First-principles data

magnesium and silicon co-doped AlN, rocksalt phase, at 16.7% and 16.7% of the cation sites, respectively, no applied stress, one SQS realization with cell contents Al32Mg8Si8N48 by r2SCAN+rVV10 => volume per cation site 16.57 Å³
Al0.67Sc0.33N with 8.33% cation-site La doping in the layered-hexagonal (h-BN-type) phase, layers held planar, no applied stress, one SQS realization with cell contents Al28Sc16La4N48 by r2SCAN+rVV10 => volume per cation site 23.66 Å³, c/a ratio 1.247
Sc:Hf0.5Zr0.5O2 in the antipolar Pbca phase, 6.25 cation% Sc, with compensating V_O on 1.56% of O sites, no applied stress, one SQS realization with cell contents Hf15Zr15Sc2O63 by r2SCAN+rVV10 => volume per cation site 33.29 Å³
AlN (wurtzite), Zn content 16.7% and Ta content 8.33% of cation sites, fully relaxed, one Al36Zn8Ta4N48 SQS, uniform switching through the layered hexagonal (P6_3/mmc) structure by r2SCAN+rVV10 => volume per cation site (at the transition state) 20.57 Å³, c/a ratio (at the transition state) 1.275, computed band gap (at the transition state) 0.9 eV